{"compound": "Ta5Fe", "space_group": "P4/mmm", "method": "DFT (r2SCAN)", "cell length a [Å]": 3.206, "lattice constant c [Å]": 9.843, "density [g/cc]": 15.77, "average nearest-neighbor distance [Å]": 2.772, "minimum atomic pair distance r_min [Å]": 2.714}
{"compound": "AuAsTe", "space_group": "Pnma", "method": "DFT-PBEsol", "cell length a [Å]": 12.79, "lattice parameter b [Å]": 4.475, "lattice constant c [Å]": 5.748, "density [g/cc]": 8.067, "average nearest-neighbor distance [Å]": 2.528, "minimum atomic pair distance r_min [Å]": 2.478}
{"compound": "Si3C2Sn", "space_group": "P3m1", "method": "DFT (r2SCAN)", "cell length a [Å]": 3.475, "lattice constant c [Å]": 17.51}
{"compound": "WO3 (tungsten(VI) oxide)", "space_group": "P4/nmm", "system": "Mg replacing W, substituted fraction x = 1/8", "method": "DFT (r2SCAN)", "cell length a [Å]": 5.385, "lattice constant c [Å]": 3.905, "mean dopant–neighbour distance over the 6 closest atoms [Å]": 1.988, "atomic volume change ΔΩ/Ω0 [%]": 1.008}
{"compound": "Ni2Au2In", "space_group": "C2/c", "method": "DFT (r2SCAN)", "cell length a [Å]": 7.144, "lattice parameter b [Å]": 12.64, "lattice constant c [Å]": 4.397}
{"compound": "Mg2YPd4Al", "space_group": "R-3m", "method": "DFT (r2SCAN)", "cell length a [Å]": 4.540, "lattice constant c [Å]": 22.73, "density [g/cc]": 7.245, "average nearest-neighbor distance [Å]": 2.626, "minimum atomic pair distance r_min [Å]": 2.517}
{"compound": "Pd8Zn2Se", "space_group": "P4/mmm", "method": "DFT (r2SCAN)", "cell length a [Å]": 3.914, "lattice constant c [Å]": 10.95}
{"compound": "Ni3CuAl4", "space_group": "Im-3m", "method": "DFT (r2SCAN)", "cell length a [Å]": 5.767}